corundum (aluminium oxide), V_O–La_Al, charge -1, spin 1/2, about C1 symmetry, nucleus: Al with 5 O at 1.85 to 2.08 Å, 2.85 Å from the atom with the most spin by DFT-HSE06 (remark: the isotropic part lacks core polarization) -> smallest-magnitude principal value of the ²⁷Al hyperfine tensor 221 MHz, ²⁷Al principal hyperfine constant Aii (middle in magnitude) 223 MHz, largest-magnitude principal component of A(²⁷Al) 250 MHz
wurtzite AlN (P63mc), Hf on Al's site next to O on N's site, charge +1, spin 1/2, about C1 symmetry, nucleus: Al with 4 N at 1.88 to 1.90 Å, 5.28 Å from the atom with the most spin by DFT-HSE06 (remark: the isotropic part lacks core polarization) -> smallest-magnitude principal value of the ²⁷Al hyperfine tensor 25.9 MHz, ²⁷Al principal hyperfine constant Aii (middle in magnitude) 26.2 MHz, largest-magnitude principal component of A(²⁷Al) 30.5 MHz